DFT-r2SCAN gives orthorhombic Sn<sub>2</sub>Mo<sub>2</sub>CGe<sub>3</sub> in Pmm2 (remark: doubtful: it relaxed to a cell whose proportions differ from the given one's by over 8%) a density of states within about 0.2 eV of the Fermi level of 0.569 states/eV per atom.

r²SCAN+SOC predicts that SnWS3Se in P3m1 has a density of states within about 0.2 eV of the Fermi level of 0.260 states/eV per atom.

r²SCAN+rVV10 gives rhombohedral Fe<sub>5</sub>Ni<sub>3</sub> intermetallic in R32 a density of states within about 0.2 eV of the Fermi level of 0.694 states/eV per atom, a spin polarisation near the Fermi level of -61.46 % and a largest spin moment on one atom of 2.979 μB.

DFT-HSE06 predicts that tetragonal BaAuIn<sub>3</sub> intermetallic in I4mm (biaxially strained by +1% in the (110) plane) has a density of states within about 0.2 eV of the Fermi level of 0.354 states/eV per atom, an energy relative to the unstrained cell of 1.440 meV/atom and a mean in-plane stress, positive in tension of 0.844 GPa.

DFT-PBEsol gives tetragonal ZrIn<sub>3</sub> intermetallic in I4/mmm (biaxially strained by +1.2% in the (001) plane) a density of states within about 0.2 eV of the Fermi level of 0.387 states/eV per atom, a mean Fermi velocity of 5.887 10⁵ m/s, an energy relative to the unstrained cell of 3.835 meV/atom and a mean in-plane stress, positive in tension of 2.179 GPa.

DFT-HSE06 predicts that hexagonal AgCuAl<sub>2</sub> intermetallic in P6<sub>3</sub>mc (same cell size and shape as IrCuAl<sub>2</sub>) has a density of states within about 0.2 eV of the Fermi level of 0.194 states/eV per atom.

DFT-r2SCAN gives hexagonal molybdenum nitride MoN in P6<sub>3</sub>/mmc (biaxially strained by -1.2% in the (11-20) plane) a density of states within about 0.2 eV of the Fermi level of 0.355 states/eV per atom, an energy relative to the unstrained cell of 7.111 meV/atom and a mean in-plane stress, positive in tension of -9.659 GPa.

DFT-PBEsol predicts that trigonal titanium phosphide Ti<sub>6</sub>P in P-31m has a density of states within about 0.2 eV of the Fermi level of 0.702 states/eV per atom, a shear modulus (Hill average) of 55.16 GPa, a Young's modulus (Hill average) of 141.9 GPa, an elastic constant C11 of 209.8 GPa, an elastic constant C12 of 63.62 GPa and an elastic constant C13 of 67.55 GPa.

MS2 gives Lu in P63/mmc (+2% biaxial strain in the (11-20) plane) a density of states within about 0.2 eV of the Fermi level of 1.742 states/eV per atom, a mean Fermi velocity of 2.847 10⁵ m/s, an energy relative to the unstrained cell of 5.584 meV/atom and a mean in-plane stress, positive in tension of 2.393 GPa.

mBEEF gives cubic tungsten manganese silicide WMn<sub>2</sub>Si in Fm-3m a density of states within about 0.2 eV of the Fermi level of 0.351 states/eV per atom and a mean Fermi velocity of 2.127 10⁵ m/s.

HISS predicts that Pd7Cd in Fm-3m (+1.2% uniaxial strain along [110]) has a density of states within about 0.2 eV of the Fermi level of 0.918 states/eV per atom, an energy relative to the unstrained cell of -0.293 meV/atom and a uniaxial stress, positive in tension of -0.769 GPa.

DFT-r2SCAN gives tetragonal Al<sub>4</sub>AsS<sub>3</sub> in I4/mmm (uniaxial strain ε = +3.6% along [001]) a density of states within about 0.2 eV of the Fermi level of 0.304 states/eV per atom, an energy relative to the unstrained cell of 6.849 meV/atom and a uniaxial stress, positive in tension of 3.250 GPa.

r²SCAN+SOC gives hexagonal Nd<sub>2</sub>Ni<sub>2</sub>GeSi in P-6m2 a density of states within about 0.2 eV of the Fermi level of 0.932 states/eV per atom, a largest spin moment on one atom of 2.773 μB and a largest orbital moment on one atom, in size of 0.605 μB.

DFT-PBEsol gives hexagonal tungsten gallium carbide W<sub>2</sub>GaC in P6<sub>3</sub>/mmc a density of states within about 0.2 eV of the Fermi level of 0.531 states/eV per atom, a shear modulus (Hill average) of 101.1 GPa, a Young's modulus (Hill average) of 263.9 GPa, an elastic constant C11 of 326.3 GPa, an elastic constant C12 of 121.4 GPa and an elastic constant C13 of 206.5 GPa.

optB88-vdW gives tetragonal calcium copper platinum nitride Ca<sub>2</sub>CuPtN in P4/mmm a density of states within about 0.2 eV of the Fermi level of 0.161 states/eV per atom.

BEEF-vdW predicts that Ba2SrAu in P4/mmm has a density of states within about 0.2 eV of the Fermi level of 1.111 states/eV per atom and a mean Fermi velocity of 3.020 10⁵ m/s.